DFT results

## zinc-blende boron phosphide (space group F-43m, cubic), K interstitial (K_i)
HSE results
remark: this charge state isn't settled
minimum K–B interatomic distance in charge state +1: 2.32 Å
minimum K–P interatomic distance in charge state -1: 2.46 Å